DFT results

reaction Ru(CH2CHCHCH2)(PhEt)* + O* → Ru(cyclo[C(CH2CH2)CHCHCHCHCH])(CH2CHCHCH2)* + OH* on Ru(10-15), PhEt: ethylbenzene by RPBE//rev-vdW-DF2 (remark: this method puts whole depositions too far uphill; a bond is so stretched that an adsorbate may be little more than its pieces) -> ΔE of reaction with adsorbates at infinite separation -0.68 eV
decomposition of surface-bound CH₃CH(CH₃)OH to surface-bound CH₃CH(CH₃)O and hydrogen adatom on Mo(110) by r2SCAN+rVV10//rev-vdW-DF2 (remark: not checked against measurements) -> ΔE of reaction with adsorbates at infinite separation -1.70 eV